Calculated properties

tetragonal La6FeNiIn2 (I4mm, No. 107) / r²SCAN / ρλ figure of merit along the worst transport axis: 16.1 ×10⁻¹⁶ Ω m²
rhombohedral BaIrPd2In4 (R-3m, No. 166) / r²SCAN / ρλ figure of merit along the worst transport axis: 44.2 ×10⁻¹⁶ Ω m²
tetragonal Mn2AgZn9 (P4/mmm, No. 123) / r²SCAN / ρλ figure of merit along the worst transport axis: 20.4 ×10⁻¹⁶ Ω m²
ErRe2 (P63/mmc) / r²SCAN / ρλ figure of merit along the worst transport axis: 14.7 ×10⁻¹⁶ Ω m²
Zr12In3Ga (P4/mmm) / r²SCAN / ρλ figure of merit along the worst transport axis: 18.4 ×10⁻¹⁶ Ω m²
TiTaWRu (P4mm) / r²SCAN / ρλ figure of merit along the worst transport axis: 13.2 ×10⁻¹⁶ Ω m²
tetragonal YMg2Si2 (I4/mmm, No. 139) / r²SCAN / ρλ figure of merit along the worst transport axis: 19.9 ×10⁻¹⁶ Ω m²
orthorhombic Ti3V3Sn2 (Pmm2, No. 25) / r²SCAN / ρλ figure of merit along the worst transport axis: 38.6 ×10⁻¹⁶ Ω m²